First-principles data

* MgSc4Zr (space group P4/mmm), (110) surface, 11.3 Å film: DFT (r2SCAN) density of states within about 0.2 eV of the Fermi level 1.577 states/eV per atom
* LaAg3Zn2 (space group P6/mmm): optPBE-vdW density of states within about 0.4 eV of the Fermi level 0.570 states/eV per atom
* tau4-FeAl3Si2 (space group Pbcn), germanium replacing silicon, 1/8 substitution: optB86b-vdW (remark: doubtful: it includes the strain energy of another functional's geometry) substitution energy 0.18 eV
* Zr2Zn3Al2Sn (space group F222): DFT (PBEsol) formation energy -0.43 eV per atom
* RbAuS2O8 (space group P-1), neutral O vacancy (site 2 of 4), 36-atom cell: hybrid DFT (HSE06) mean outward shift of the defect site's first shell of neighbours -0.374 Å, largest shift of a host atom 1.197 Å
* Mo2Co5Rh (space group Amm2): DFT (r2SCAN) (remark: doubtful: it includes the strain energy of another functional's geometry) formation energy 0.06 eV per atom
* Ti3Se4(110) surface (space group C2/m), thickness t = 10.0 Å: DFT (r2SCAN) density of states within about 0.2 eV of the Fermi level 0.600 states/eV per atom
* YbMgGe(100) surface (space group Pnma), thickness t = 14.4 Å: DFT (r2SCAN) mean distance to the nearest neighbour 2.833 Å, distance between the film's outermost nuclei 13.87 Å, shortest distance between two atoms 2.684 Å
* AgGa3As2Se2 (space group P-4m2), aluminum replacing gallium (next to 2 As and 2 Se), 1/12 substitution: hybrid DFT (HSE06) (remark: doubtful: it includes the strain energy of another functional's geometry) substitution energy -0.54 eV
* PtNiAgAl3(11-20) surface (space group P3m1), thickness t = 8.6 Å: hybrid DFT (HSE06) theoretical band gap 0.00 eV
* LaAu2AgAl2(10-10) surface (space group P-3m1), thickness t = 11.5 Å: r²SCAN+SOC density of states within about 0.2 eV of the Fermi level 0.548 states/eV per atom
* Ra2GeO4 (space group I4/mmm), (001) surface, 13.3 Å film: HSE12s theoretical band gap 3.09 eV